r²SCAN+rVV10 run on bare Ru(0001), surface Ru atom (bonded to H and 9 Ru; level with the adsorbate-free surface's top heavy atom; one of 2 alike) beside reacted SiHCl3 (split into Cl2Si (on Ru), H (on Ru) and Cl (on Ru)), coverage 0.99 per nm² (remark: other products may be lower) finished: d(Ru–H) = 1.94 Å, d_min(Ru–Ru) = 2.57 Å, upper end of the Ru–Ru bond-length range = 2.74 Å